First-principles data

binary-encounter-Bethe (BEB) theory on G0W0 levels//ωB97X-D3(BJ) gives gaseous GaHFCl (name: chlorofluorohydridogallium) (remark: not checked against measurements) a Maxwell-averaged electron ionisation rate coefficient ⟨σv⟩ at T<sub>e</sub> = 2 eV of 8.2e-17 m³/s, a Maxwell-averaged electron ionisation rate coefficient ⟨σv⟩ at T<sub>e</sub> = 3 eV of 9.3e-16 m³/s, a Maxwell-averaged electron ionisation rate coefficient ⟨σv⟩ at T<sub>e</sub> = 5 eV of 7.5e-15 m³/s and a Maxwell-averaged electron ionisation rate coefficient ⟨σv⟩ at T<sub>e</sub> = 10 eV of 4.5e-14 m³/s.

r²SCAN+rVV10//rev-vdW-DF2 gives the reaction Ir(acac)(CO)<sub>2</sub>* → Ir(CH<sub>3</sub>C(O)CC(CH<sub>3</sub>)O)(CO)<sub>2</sub>* + H* on Ir(111) precovered with 15.5 Zn per nm² (1.61 nm² cell, acac: acetylacetonate) (remark: the same calculation in rev-vdW-DF2 missed its lab check on clean surfaces' barriers) a forward barrier E<sub>a</sub>,fwd, referenced to the adsorbed reactant of 2.69 eV and an E<sub>TS</sub> relative to the gas-phase reactant of 1.55 eV.

PBE0-D3(BJ)/SMD//B3LYP-D4 gives the Si-N cleavage reaction in silicon nitride wet etching by aqueous H<sub>2</sub>F<sub>3</sub>⁻ (model cluster Si(NH<sub>2</sub>)(OH)<sub>2</sub>-N(SiH<sub>3</sub>)<sub>2</sub>) (microsolvated by 3 extra waters, 1 mol/L etchant, associative route) (remark: this method missed its lab check; probably overstates the barrier, as another protonated group would leave first; ωB97M-V's Si-N barriers are far below those from measured etch rates) a ΔG‡ at 25 °C (maximum rise in G from the reactants or any prior on- or off-path minimum) of 38.0 kJ mol⁻¹ and a log10 of the per-bond transition state theory rate in s⁻¹ at 25 °C in 1 M etchant of 6.1.

r²SCAN+rVV10 on rescaled r²SCAN geometries predicts that interstitial C in Ta in P4<sub>2</sub>/mnm (energetically favored site, carbon surrounded by 7 Ta, supplied by CH<sub>4</sub> decomposition giving off H<sub>2</sub>) (remark: the same calculation in r2SCAN missed its lab check on heats of solution) has a solution energy without ZPE correction of 0.35 eV and an E<sub>sol</sub> incl. r2SCAN ZPE of -0.21 eV.

r²SCAN+rVV10 gives BF<sub>3</sub> on an aminated monoclinic HfO<sub>2</sub>(001) slab with 3.8 bridging NH<sub>2</sub> and 3.8 bridging OH per nm² (not dissociated, surface concentration 0.95E14 cm-2) (remark: not checked against measurements; the surface is metastable, as it has a lower form) an adsorbate binding energy E<sub>b</sub> (more negative = stronger binding) of -1.71 eV.

optB88-vdW on rev-vdW-DF2 geometries predicts that an ordered monolayer of the alcohol C12H26O (R-OH → RO* + ½ H2, R = dodecyl) on bare RuAl(110) surface (5.32 molecules/nm², 2 per cell) (remark: not checked against measurements; r2SCAN+rVV10's magnetism here may be an artefact) has an energy of reaction per attached molecule starting from the unfunctionalised substrate and the gas (negative if downhill) of -2.36 eV.

optB88-vdW//rev-vdW-DF2 predicts that the AlCl3F* → AlCl3* + F* step on Al-terminated D0₂₃-ZrAl3(110) (remark: the same calculation in rev-vdW-DF2 missed its lab check) has a forward barrier E<sub>a</sub>,fwd, referenced to the adsorbed reactant of 0.15 eV.

rev-vdW-DF2 gives a bilayer of SnSSe (S-Sn-Se from the bottom) on SnSe2 midway between AbC AbC and AbC BcA stacking (sites lettered from the bottom, anions in capitals, strained to a common lattice) (remark: not checked against measurements; sensitive to the choice of valence shells) a stacking energy relative to AbC AbC of 35.65 meV per unit cell and an interlayer distance between facing atomic planes of 3.088 Å.

HSE predicts that O-deficient site (V_O) with added N close to the a-Al<sub>2</sub>O<sub>3</sub>/a-InGa<sub>3</sub>Zn<sub>2</sub>O<sub>8</sub> interface (0.7 angstroms inside the Al<sub>2</sub>O<sub>3</sub> (amorphous) from interface 1) (remark: one site in one model; a lower state of another sort isn't counted; a lower structure may be missing; the passivant doesn't stay bonded at the defect; includes a wider rearrangement of the stack; an unsure charge correction; not checked against measurements) has an E<sub>bind</sub> of N (isolated-atom reference, positive = stable against loss of the atom), E<sub>F</sub> at the amorphous InGa<sub>3</sub>Zn<sub>2</sub>O<sub>8</sub> VBM of 6.01 eV and an energy required to remove the N atom to a free atom, with the Fermi level at midgap of amorphous InGa<sub>3</sub>Zn<sub>2</sub>O<sub>8</sub> of 1.72 eV.

HSE gives a Sn–vacancy defect pair (Sn<sub>Ga</sub>–V<sub>Zn</sub>) in InGaZnO<sub>4</sub> in P2/m (ordered cations, spin moment of 1 μB in the 0 charge state and 0 μB in the -1 charge state) (remark: one charge is never the lowest (negative U); such values missed their lab check) a PL FWHM (0 K, electron capture, initial charge 0) of 0.51 eV.

LAK ΔSCF on r²SCAN geometries predicts that a Ga atom (neighbours O at 1.86, 1.90 and 1.90 Å; H at 1.55 Å; nearest metal Ga at 2.77 Å; 1.55 Å from the defect) at interstitial H (charge -1; as H on metal; nearest metals Ga at 1.5 Å, Zn at 2.4 Å, Ga at 2.5 Å, Ga at 2.9 Å and Ga at 3.3 Å) in amorphous Ga-Zn oxide (Ga:Zn = 2:1) (remark: not checked against measurements; a learned potential made the glass; usually not the lowest form at this charge; without the cell's charged background, about 0.2 eV higher per unit of positive charge) has a Ga 2p binding energy relative to the average for gallium in the defect-free film of -0.06 eV.

DD-r²SCAN + one-dimensional multiphonon theory with HSE06 coupling gives Zn incorporated on the Ti sublattice in anatase TiO<sub>2</sub> in I4<sub>1</sub>/amd (total spin moment of 1 μB in the +1 charge state and 0 μB in the 0 charge state) (remark: the same atoms are lower as another defect; other routes probably dominate; such values missed their lab check badly, and real capture can be far faster) a direct MPE electron capture cross section at 300 K (initial charge +1) of 5.5e-23 cm².

r²SCAN gives S trapped at a vacancy of C in Mo2C in Pbcn (S next to 6 Mo, including the vacancy's formation, S taken from S2 gas, removed C referred to the pure element) (remark: not checked against measurements) a solution energy without ZPE correction of 1.33 eV and a solution energy E<sub>sol</sub> including zero-point energy of 1.39 eV.

r²SCAN with a full core hole gives an O atom (neighbours Ga at 1.79 Å (which has 4 O), In at 2.11 Å (5 O), In at 2.12 Å (6 O)) in amorphous indium-gallium oxide (1:1 In:Ga) (non-defective cell, melt-quench realization 5, spectrum broadened by 1 eV, photon energies calibrated using the experimental ZnO peak) (remark: such values missed their lab check; a learned potential made the glass) an O K-edge absorption onset at a cross section of 0.25 Mb of 531.93 eV, a centroid energy of the O K-edge absorption spectrum between 528 and 548 eV of 538.47 eV, an O K-edge XAS peak position (1st of 3 peaks) of 533.7 eV, an O K-edge absorption peak energy (2nd of 3 peaks) of 536.9 eV and an E<sub>peak</sub> (O K-edge absorption, peak 3 of 3) of 541.4 eV.

GGA-PBEsol gives polar orthorhombic (Pca21) HfO2 with La on 6.25% of the cation sites and compensating vacancies on 1.56% of the O sites, with the dopants filling adjacent cation planes in turn, normal to the polar phase's b axis (stress-free, Hf30La2O63 cell, uniform polarization reversal with oxygen crossing the cation planes, through Pbcm) (remark: not checked against measurements) a polarization reversal barrier of 162.4 meV per formula unit, a total energy change on polarization reversal with the dopant configuration frozen of -0.2 meV per formula unit and a spontaneous polarisation along c, taken as half the switched charge of 66.8 μC/cm2.

optB86b-vdW on r²SCAN geometries gives vacancy-mediated migration of La in RuSi in Pm-3m (Si-site species + V_Si pair, chemical-potential range cut off by elemental precipitation or spontaneous vacancies, stability against other compounds not imposed) (remark: the same calculation in r2SCAN missed its lab check; diffusion in real samples may be far faster) a Ru-rich activation energy for diffusion via equilibrium vacancies of 1.29 eV and a Si-rich activation energy for diffusion via equilibrium vacancies of 1.89 eV.